intermetallic CrZn2Ga (space group P4/mmm, #123) / r2SCAN meta-GGA / Ga 4p electron count per atom (filled states) 3.1 / occupied Ga 4p band center relative to the Fermi level -3.84 eV
Ba3CuSi2 (space group Pnma) / r2SCAN meta-GGA / Ba 5p electron count per atom (filled states) 6.0 / occupied Ba 5p band center relative to the Fermi level -13.72 eV / Cu 3d electron count per atom (filled states) 9.8 / occupied Cu 3d band center relative to the Fermi level -2.81 eV / Si 3p electron count per atom (filled states) 4.0 / occupied Si 3p band center relative to the Fermi level -1.09 eV
intermetallic TiVMo2 (space group P4/mmm, #123) / r2SCAN meta-GGA / Ti 3d electron count per atom (filled states) 2.8 / occupied Ti 3d band center relative to the Fermi level -1.44 eV / V 3d electron count per atom (filled states) 3.9 / occupied V 3d band center relative to the Fermi level -1.55 eV / Mo 4d electron count per atom (filled states) 5.4 / occupied Mo 4d band center relative to the Fermi level -1.92 eV
intermetallic AgGa4Sn (space group C2/m, #12) / r2SCAN meta-GGA / Sn 5s electron count per atom (filled states) 1.3 / occupied Sn 5s band center relative to the Fermi level -7.35 eV / Sn 5p electron count per atom (filled states) 2.5 / occupied Sn 5p band center relative to the Fermi level -3.58 eV
intermetallic Ca2PtAu (space group Fm-3m, #225) / r2SCAN meta-GGA / Pt 5d electron count per atom (filled states) 9.5 / occupied Pt 5d band center relative to the Fermi level -2.79 eV / Au 5d electron count per atom (filled states) 9.8 / occupied Au 5d band center relative to the Fermi level -4.94 eV
Tl3MnO6 (thallium manganese oxide) (space group R-3, #148) / r2SCAN meta-GGA / O 2p electron count per atom (filled states) 4.9 / occupied O 2p band center relative to the Fermi level -4.11 eV
AmOI (space group P4/nmm, #129) / r2SCAN+rVV10 / Am 6d electron count per atom (filled states) 1.3 / occupied Am 6d band center relative to the Fermi level -3.85 eV / Am 5f electron count per atom (filled states) 6.3 / occupied Am 5f band center relative to the Fermi level -0.86 eV / O 2p electron count per atom (filled states) 4.7 / occupied O 2p band center relative to the Fermi level -4.01 eV
Ti2Ni2Ga (space group Immm) / r2SCAN meta-GGA / Ti 3d electron count per atom (filled states) 2.9 / occupied Ti 3d band center relative to the Fermi level -1.94 eV / Ni 3d electron count per atom (filled states) 8.8 / occupied Ni 3d band center relative to the Fermi level -2.67 eV / Ga 4s electron count per atom (filled states) 1.3 / occupied Ga 4s band center relative to the Fermi level -7.53 eV
LiPa5Se8 (space group I-4) / r2SCAN meta-GGA / Pa 6d electron count per atom (filled states) 2.5 / Pa 5f electron count per atom (filled states) 2.0 / occupied Pa 5f band center relative to the Fermi level -1.00 eV / Se 4p electron count per atom (filled states) 4.3 / occupied Se 4p band center relative to the Fermi level -4.39 eV
Ca3Mg3Zn8 (space group Immm) / r2SCAN meta-GGA / Zn 3d electron count per atom (filled states) 10 / occupied Zn 3d band center relative to the Fermi level -7.43 eV
Sc8GeAs5 (space group I-4, #82) / r2SCAN meta-GGA / Sc 3d electron count per atom (filled states) 1.9 / occupied Sc 3d band center relative to the Fermi level -2.40 eV / Ge 4s electron count per atom (filled states) 1.4 / occupied Ge 4s band center relative to the Fermi level -8.90 eV / Ge 4p electron count per atom (filled states) 3.4 / occupied Ge 4p band center relative to the Fermi level -2.46 eV
Sc2Ni5GaB2 (scandium nickel gallium boride) (space group P4/mbm, #127) / r2SCAN meta-GGA / Ga 4p electron count per atom (filled states) 2.6 / occupied Ga 4p band center relative to the Fermi level -3.67 eV / B 2p electron count per atom (filled states) 2.8 / occupied B 2p band center relative to the Fermi level -4.42 eV
intermetallic LaYCu4 (space group Immm, #71) / r2SCAN meta-GGA / La 5d electron count per atom (filled states) 2.5 / occupied La 5d band center relative to the Fermi level -2.41 eV / La 4f electron count per atom (filled states) 0.2 / occupied La 4f band center relative to the Fermi level -1.96 eV / Y 4d electron count per atom (filled states) 2.1 / occupied Y 4d band center relative to the Fermi level -2.23 eV
Y3Bi2Te (yttrium bismuth telluride) (space group P-3m1, #164) / r2SCAN+rVV10 / Y 4d electron count per atom (filled states) 2.0 / Bi 6s electron count per atom (filled states) 1.6 / occupied Bi 6s band center relative to the Fermi level -11.41 eV / Bi 6p electron count per atom (filled states) 3.9 / occupied Bi 6p band center relative to the Fermi level -2.86 eV / Te 5s electron count per atom (filled states) 1.6
CoPt12Zn3 (space group P4/mmm) / r2SCAN meta-GGA / Co 3d electron count per atom (filled states) 7.5 / occupied Co 3d band center relative to the Fermi level -2.94 eV / Pt 5d electron count per atom (filled states) 9.0 / occupied Pt 5d band center relative to the Fermi level -3.43 eV / Zn 3d electron count per atom (filled states) 10 / occupied Zn 3d band center relative to the Fermi level -7.15 eV
CaLaMgNbO6 (space group Cm) / r2SCAN meta-GGA / La 5d electron count per atom (filled states) 1.2 / normalized first moment of the occupied La 5d projected density of states about the VBM -2.34 eV / La 4f electron count per atom (filled states) 0.2 / normalized first moment of the occupied La 4f projected density of states about the VBM -1.36 eV / Nb 4d electron count per atom (filled states) 2.5 / normalized first moment of the occupied Nb 4d projected density of states about the VBM -3.29 eV
Ce2CoIn8 (space group P4/mmm) / r2SCAN meta-GGA / Ce 5d electron count per atom (filled states) 2.6 / occupied Ce 5d band center relative to the Fermi level -2.26 eV / Ce 4f electron count per atom (filled states) 1.1 / occupied Ce 4f band center relative to the Fermi level -0.41 eV / Co 3d electron count per atom (filled states) 7.9 / occupied Co 3d band center relative to the Fermi level -1.52 eV
Sr7Ag2Al6F34 (strontium silver aluminum fluoride) (space group C2/m, #12) / r2SCAN meta-GGA / Ag 4d electron count per atom (filled states) 9.9 / normalized first moment of the occupied Ag 4d projected density of states about the VBM -0.99 eV / Al 3p electron count per atom (filled states) 0.5 / normalized first moment of the occupied Al 3p projected density of states about the VBM -6.01 eV / F 2p electron count per atom (filled states) 5.7 / normalized first moment of the occupied F 2p projected density of states about the VBM -4.58 eV
ordered Ba0.5Sr0.5ZnSi (space group P-3m1, #164) / r2SCAN meta-GGA / Ba 5p electron count per atom (filled states) 6.0 / occupied Ba 5p band center relative to the Fermi level -13.72 eV / Zn 3d electron count per atom (filled states) 10 / occupied Zn 3d band center relative to the Fermi level -7.42 eV / Si 3p electron count per atom (filled states) 4.2 / occupied Si 3p band center relative to the Fermi level -1.86 eV
intermetallic SrIn2Sn2 (space group P-3m1, #164) / r2SCAN meta-GGA / Sn 5p electron count per atom (filled states) 3.2 / occupied Sn 5p band center relative to the Fermi level -2.35 eV
Ca2VN3 (calcium vanadium nitride) (space group Cmc2_1, #36) / r2SCAN meta-GGA / V 3d electron count per atom (filled states) 3.2 / normalized first moment of the occupied V 3d projected density of states about the VBM -2.75 eV / N 2p electron count per atom (filled states) 4.4 / normalized first moment of the occupied N 2p projected density of states about the VBM -1.90 eV
CmFeC2 (space group Amm2) / r2SCAN meta-GGA / Cm 6d orbital occupancy per atom 2.1 / band center ε_6d − E_F of occupied Cm states -3.75 eV / Cm 5f orbital occupancy per atom 7.1 / band center ε_5f − E_F of occupied Cm states -3.23 eV / Fe 3d electron count per atom (filled states) 6.6 / occupied Fe 3d band center relative to the Fermi level -2.65 eV
intermetallic Pd5Pt2In2 (space group C2/m, #12) / r2SCAN meta-GGA / In 5p electron count per atom (filled states) 2.0 / occupied In 5p band center relative to the Fermi level -4.08 eV
K2SrNb6Cl18 (space group R-3) / r2SCAN meta-GGA / K 3p electron count per atom (filled states) 6.0 / normalized first moment of the occupied K 3p projected density of states about the VBM -14.17 eV / Nb 4d electron count per atom (filled states) 3.8 / normalized first moment of the occupied Nb 4d projected density of states about the VBM -3.10 eV / Cl 3p electron count per atom (filled states) 5.4 / normalized first moment of the occupied Cl 3p projected density of states about the VBM -4.24 eV
Sc2VO5 (scandium vanadium oxide) (space group C2, #5) / r2SCAN+U / Sc 3d electron count per atom (filled states) 1.2 / normalized first moment of the occupied Sc 3d projected density of states about the VBM -4.39 eV / V 3d electron count per atom (filled states) 2.9 / normalized first moment of the occupied V 3d projected density of states about the VBM -4.11 eV / O 2p electron count per atom (filled states) 4.9 / normalized first moment of the occupied O 2p projected density of states about the VBM -4.12 eV
PaSbS4 (space group C2/m) / r2SCAN+rVV10 / S 3p electron count per atom (filled states) 4.4 / normalized first moment of the occupied S 3p projected density of states about the VBM -2.40 eV
Ag3(AsF6)Cl2 (space group C2/m) / r2SCAN meta-GGA / Cl 3p electron count per atom (filled states) 5.5 / normalized first moment of the occupied Cl 3p projected density of states about the VBM -2.97 eV / F 2p electron count per atom (filled states) 5.6 / normalized first moment of the occupied F 2p projected density of states about the VBM -5.16 eV
intermetallic Y2Zn2In3 (space group Cmcm, #63) / r2SCAN meta-GGA / Y 4d electron count per atom (filled states) 2.1 / occupied Y 4d band center relative to the Fermi level -1.91 eV / Zn 3d electron count per atom (filled states) 10 / occupied Zn 3d band center relative to the Fermi level -7.72 eV / In 5s electron count per atom (filled states) 1.2 / occupied In 5s band center relative to the Fermi level -6.13 eV
Th2Co2Au (space group Cmmm) / r2SCAN meta-GGA / Au 5d electron count per atom (filled states) 9.5 / occupied Au 5d band center relative to the Fermi level -5.05 eV
Ba6N2Te3 (space group R-3c, #167) / r2SCAN+rVV10 / Te 5p electron count per atom (filled states) 5.3 / normalized first moment of the occupied Te 5p projected density of states about the VBM -1.79 eV
La3Fe2Cu2Si4 (lanthanum iron copper silicide) (space group Immm, #71) / r2SCAN meta-GGA / La 5d electron count per atom (filled states) 2.3 / occupied La 5d band center relative to the Fermi level -2.44 eV / La 4f electron count per atom (filled states) 0.2 / occupied La 4f band center relative to the Fermi level -1.85 eV / Fe 3d electron count per atom (filled states) 6.7 / occupied Fe 3d band center relative to the Fermi level -2.53 eV
Ti5AuIn4 (space group P4/mmm) / r2SCAN meta-GGA / In 5p electron count per atom (filled states) 2.5 / occupied In 5p band center relative to the Fermi level -3.18 eV